Calculations on ordered InTe0.5Se0.5 (space group R3m) with PBE+D3(BJ) yield an E_f of -0.36 eV/atom.

With DFT (PBEsol), we obtain for HfTi3O8 (space group P-42m) a lowest ω_opt(Γ) (< 0 if imaginary) of -139.4 cm-1, a mean electronic dielectric constant ε∞ of 7.175, a zero-frequency electronic refractive index (directional average) of 2.679 and a ne − no of -0.316.